First-principles data

formula	space group	case	theory	result
Pd7Co	I4/mmm, No. 139	(114) facet	r²SCAN	work function φ 5.1 eV
Ni3V3Nb6C2	Imm2, No. 44	-	r²SCAN	net magnetic moment μ 0.0 μ_B/atom